{"formula": "β-Ga2O3 (010), clean surface", "case": "top Ga atom (originally bonded to 3 O) carrying 3 Cl and 1 CO (the surface has 3 H on its O atoms), in-plane supercell area: 1.37 nm2", "xc": "r2SCAN+rVV10", "remark": "a state may be metastable; the surface is metastable, as it has a lower form", "outward relaxation of the Ga atom [Å]": 1.82}